First-principles data

We ran r2SCAN meta-GGA on Mo on Cd's site in zinc-blende CdS (F-43m) and found that its nearest-neighbour Mo–S distance, charge state +2 is 2.33 Å, its Mo off-site displacement, q = +2 is 0.03 Å, its nearest-neighbour Mo–S distance, charge state +1 is 2.39 Å and its Mo off-site displacement, q = +1 is 0.08 Å.